Simulation summary

rhombohedral molybdenum disulfide, manganese interstitial defect by DD-RSH-CAM (remark: a lower state may be missing; a less sure level; may be too deep; less sure for a partly filled d or f shell; this method missed its lab check) -> transition level above valence band (+2/+1) 0.94 eV, transition level below conduction band (+2/+1) 0.38 eV, transition level above valence band (+1/0) 1.21 eV, transition level below conduction band (+1/0) 0.11 eV
rutile (titanium dioxide), iridium-for-titanium substitution, net magnetization 2 μB (q = +3), 3 μB (q = +2) by DFT (r2SCAN) (remark: the spin is unsure; depends on the cell's size; the host itself traps this carrier about as well; this method missed its lab check) -> transition level above valence band (+3/+2) 0.11 eV, transition level below conduction band (+3/+2) 2.11 eV
extra Rh atom in phosphosilicate glass with one P to eight Si, averaged over the lowest-energy site in each cell by PBEsol on r2SCAN geometries (remark: not checked against measurements; the glass is a bond-switching model; inside a band) -> transition level above valence band (+3/+2) -0.97 eV
alpha-Al2O3 (R-3c), La on Al's site next to Zn on Al's site, in its lowest form at each charge by hybrid DFT (HSE06) (remark: not checked against measurements) -> transition level above valence band (0/-1) 1.67 eV, pressure coefficient of the transition level's height above the valence band (0/-1) 4 meV/GPa, pressure coefficient of the transition level's depth below the conduction band (0/-1) 47 meV/GPa
cubic cadmium telluride, boron interstitial defect by HSE06 + a hydrogenic model with r2SCAN's band mass (remark: a lower state may be missing; spin-orbit coupling matters here, and is left out; this method missed its lab check) -> transition level above valence band (+1/0) 1.56 eV, transition level below conduction band (+1/0) 0.01 eV
monoclinic hafnium oxide, silicon-for-hafnium substitution next to a vacant oxygen site, O site with Hf coordination number 3 and average bond distance 2.08 Å, supercell moment 1 μB for charge +1, 0 μB for charge 0, metastable atomic arrangement for charge 0 by DD-r2SCAN (remark: one charge is never the lowest (negative U)) -> transition level above valence band (+1/0) 5.12 eV, transition level below conduction band (+1/0) 1.46 eV
wurtzite GaN (P63mc), Ge on Ga's site next to a vacancy of Ga, net spin 3 μB at charge +1 and 2 μB at charge 0 by hybrid DFT (HSE06) (remark: the spin is unsure) -> transition level above valence band (+1/0) 0.97 eV, transition level below conduction band (+1/0) 2.25 eV
diamond cubic silicon (Fd-3m), substitutional zinc atom next to a nickel interstitial defect, ground-state structure at each charge state q by DFT (r2SCAN) (remark: the spin is unsure) -> transition level above valence band (0/-1) 0.38 eV, pressure coefficient of the transition level's height above the valence band (0/-1) 18 meV/GPa, pressure coefficient of the transition level's depth below the conduction band (0/-1) -36 meV/GPa
β-Si3N4 (P63/m), P on Si's site next to P on Si's site, net spin 1 μB at charge +1 and 0 μB at charge 0, in a metastable form at charge 0 by hybrid DFT (HSE06) (remark: one charge is never the lowest (negative U)) -> transition level above valence band (+1/0) 3.00 eV, transition level below conduction band (+1/0) 2.77 eV
Al7BN8 (Cm), interstitial Pd, an ordered alloy by hybrid DFT (HSE06) (remark: a lower state may be missing; less sure for a partly filled d or f shell; the host's gap may be too narrow; this method missed its lab check) -> transition level above valence band (+2/+1) 0.71 eV, transition level below conduction band (+2/+1) 4.34 eV, transition level above valence band (+1/0) 1.49 eV, transition level below conduction band (+1/0) 3.56 eV
substrate-free 1L 1T-SnS2 containing an intralayer Ni interstitial by dielectric-dependent range-separated hybrid r2SCAN (remark: the same atoms are lower as another defect; a charge between them is left out, and may be lower; such values missed their lab check) -> transition level above valence band (+2/0) 1.53 eV, transition level below conduction band (+2/0) 2.05 eV
wurtzite zinc oxide (P63mc), cobalt-for-zinc substitution, net magnetization 4 μB (q = +1), 3 μB (q = 0) by HISS (remark: this method missed its lab check) -> transition level above valence band (+1/0) 1.23 eV, transition level below conduction band (+1/0) 2.23 eV
2H-aluminum nitride, lithium-for-aluminum substitution next to a zinc-for-aluminum substitution, ground-state structure at each charge state q by DFT (r2SCAN) (remark: the spin is unsure; its two charges lie on unlike sites or axes; not checked against measurements) -> transition level above valence band (0/-1) 0.54 eV, pressure coefficient of the transition level's height above the valence band (0/-1) 0 meV/GPa, pressure coefficient of the transition level's depth below the conduction band (0/-1) 42 meV/GPa
rutile germanium dioxide, osmium-for-germanium substitution, net magnetization 2 μB (q = 0), 1 μB (q = -1) by DD-r2SCAN -> transition level above valence band (0/-1) 4.32 eV, transition level below conduction band (0/-1) 0.68 eV
ZnTe (F-43m), vacancy of Zn, in its lowest form at each charge by hybrid DFT (HSE06) (remark: not checked against measurements) -> transition level above valence band (-1/-2) 0.46 eV, pressure coefficient of the transition level's height above the valence band (-1/-2) -5 meV/GPa, pressure coefficient of the transition level's depth below the conduction band (-1/-2) 114 meV/GPa
zinc blende ZnS (F-43m), carbon-for-sulfur substitution by DD-RSH-CAM (remark: a charge may not be stable) -> transition level above valence band (0/-1) 1.58 eV, transition level below conduction band (0/-1) 2.51 eV
monoclinic ZrO2 (P21/c), interstitial C, net spin 1 μB at charge -3 and 0 μB at charge -4, in a metastable form at charge -4 by hybrid DFT (HSE06) (remark: one charge is never the lowest (negative U); the same atoms are lower as another defect) -> transition level above valence band (-3/-4) 4.24 eV, transition level below conduction band (-3/-4) 1.05 eV
amorphous SiOₓ (x = 1.75) containing one interstitial Rh atom, averaged over the lowest-energy site in each cell by PBEsol on r2SCAN geometries (remark: not checked against measurements; the glass is a bond-switching model) -> transition level above valence band (+1/0) 1.96 eV, transition level above valence band (0/-1) 2.28 eV
beta-Ga2O3 (C2/m), Ca on Ga's site next to Mg on Ga's site, in its lowest form at each charge by HSEsol (remark: the pair may not be bound; not checked against measurements) -> transition level above valence band (-1/-2) 1.08 eV, pressure coefficient of the transition level's height above the valence band (-1/-2) -2 meV/GPa, pressure coefficient of the transition level's depth below the conduction band (-1/-2) 46 meV/GPa
rhombohedral yttrium oxyfluoride, iridium-for-yttrium substitution by DD-RSH-CAM (remark: spin-orbit coupling matters here, and is left out; less sure for a partly filled d or f shell; the carriers may be the host's own; a charge may not be stable; the host's gap may be too wide) -> transition level above valence band (+4/+3) 0.76 eV, transition level below conduction band (+4/+3) 7.77 eV, transition level above valence band (+3/+2) 1.81 eV, transition level below conduction band (+3/+2) 6.71 eV
3C-silicon carbide, gold-for-silicon substitution, net magnetization 2 μB (q = +1), 3 μB (q = 0) by DFT (r2SCAN) (remark: this method missed its lab check) -> transition level above valence band (+1/0) 0.34 eV, transition level below conduction band (+1/0) 1.38 eV
ZrSiO4 (I41/amd), La on Zr's site by hybrid DFT (HSE06) (remark: less sure for a partly filled d or f shell; a lower state may be missing; the host's gap may be too narrow; not checked against measurements) -> transition level above valence band (+1/-1) 0.48 eV, transition level below conduction band (+1/-1) 5.98 eV
B-Nb2O5 (C2/c), B on Nb's site by hybrid DFT (HSE06) (remark: the host's gap is unsure) -> transition level above valence band (+3/+2) 0.81 eV, transition level below conduction band (+3/+2) 3.27 eV, transition level above valence band (+2/-2) 1.81 eV, transition level below conduction band (+2/-2) 2.27 eV
rutile magnesium fluoride, niobium-for-magnesium substitution by r2SCAN with HSE06 band edges (remark: less sure for a partly filled d or f shell; the host's gap may be too narrow) -> transition level above valence band (+1/0) 6.44 eV, transition level below conduction band (+1/0) 3.03 eV
ordered Mg0.5Zn0.5O (Pmc21), iridium-for-magnesium substitution, ordered alloy by hybrid DFT (HSE06) (remark: spin-orbit coupling matters here, and is left out; less sure for a partly filled d or f shell; the host's gap may be too narrow) -> transition level above valence band (+3/+2) 1.14 eV, transition level below conduction band (+3/+2) 2.72 eV, transition level above valence band (+2/+1) 1.71 eV, transition level below conduction band (+2/+1) 2.16 eV, transition level above valence band (+1/0) 2.68 eV, transition level below conduction band (+1/0) 1.19 eV
ordered Ga0.125Al0.875N (Cm), manganese interstitial defect, ordered alloy by r2SCAN with HSE06 band edges (remark: a lower state may be missing; less sure for a partly filled d or f shell; a charge may not be stable; the host's gap may be too narrow) -> transition level above valence band (0/-1) 4.96 eV, transition level below conduction band (0/-1) 0.27 eV, transition level above valence band (-1/-2) 5.13 eV, transition level below conduction band (-1/-2) 0.10 eV
HfSiO4 (hafnium silicate) (I41/amd), yttrium-for-hafnium substitution next to a hydrogen interstitial defect, ground-state structure at each charge state q by hybrid DFT (HSE06) (remark: not checked against measurements) -> transition level above valence band (+1/0) 0.03 eV, pressure coefficient of the transition level's height above the valence band (+1/0) -5 meV/GPa, pressure coefficient of the transition level's depth below the conduction band (+1/0) 30 meV/GPa
interstitial O in amorphous InGaZnO4 (cooled at 3 K/ps), at a site where it rests at charge 0 as a peroxide ion, with O bonded to Zn at 2.08 Å, Ga at 2.20 Å, Zn at 2.21 Å, and O bonded to Ga at 1.93 Å, In at 2.20 Å by DFT (r2SCAN) (remark: a learned potential made the glass; not checked against measurements, and a related check on crystals missed; one site in one model; includes a lasting rearrangement of the glass) -> transition level above valence band (0/-2) 0.42 eV
MgZn7Se8 (F-43m), interstitial Pt, an ordered alloy by hybrid DFT (HSE06) (remark: a lower state may be missing; spin-orbit coupling matters here, and is left out; less sure for a partly filled d or f shell; a charge may not be stable; the host's gap may be too narrow; this method missed its lab check) -> transition level above valence band (+2/+1) 0.17 eV, transition level below conduction band (+2/+1) 2.33 eV
ordered Mg0.75Cd0.25Te (P-43m), titanium-for-magnesium substitution, ordered alloy by DD-RSH-CAM (remark: spin-orbit coupling matters here, and is left out; less sure for a partly filled d or f shell; this method missed its lab check) -> transition level above valence band (+1/0) 1.10 eV, transition level below conduction band (+1/0) 2.25 eV
orthorhombic antimony selenide, oxygen interstitial defect by r2SCAN+rVV10 with HSE06 band edges (remark: a lower state may be missing) -> transition level above valence band (+2/0) 0.32 eV, transition level below conduction band (+2/0) 1.09 eV, transition level above valence band (0/-2) 0.45 eV, transition level below conduction band (0/-2) 0.96 eV
α-quartz SiO2 (P3221), P on Si's site next to Sn on Si's site, in its lowest form at each charge by DFT (r2SCAN) (remark: not checked against measurements) -> transition level above valence band (+1/0) 3.90 eV, pressure coefficient of the transition level's height above the valence band (+1/0) 86 meV/GPa, pressure coefficient of the transition level's depth below the conduction band (+1/0) 8 meV/GPa